Simulation summary

| crystal | case | method | remark | log₁₀ of the barrier-crossing rate (s⁻¹ per free site) from the gas phase at 25 °C and 1 Torr | log₁₀ of the barrier-crossing rate (s⁻¹ per free site) from the gas phase at 250 °C and 1 Torr | log₁₀ of the barrier-crossing rate (s⁻¹ per free site) from the gas phase at 600 °C and 1 Torr | common logarithm of the rate coefficient in s⁻¹ for crossing the barrier from the adsorbed state at 25 °C | common logarithm of the rate coefficient in s⁻¹ for crossing the barrier from the adsorbed state at 250 °C |
|---|---|---|---|---|---|---|---|---|
| (110) face of In0.5Ga0.5As with no preadsorbed species | etch step CHF3(g) → CHF2 (on 1 As) + F (on 1 Ga) (CHF3 breaking its C-F bond), simulation box with 1.46 nm² in-plane area | transition-state theory on rev-vdW-DF2//r2SCAN+rVV10 | not checked against measurements; the alloy is an ordered stand-in | -14.3 | -7.4 | -3.5 | -7.1 | 1.0 |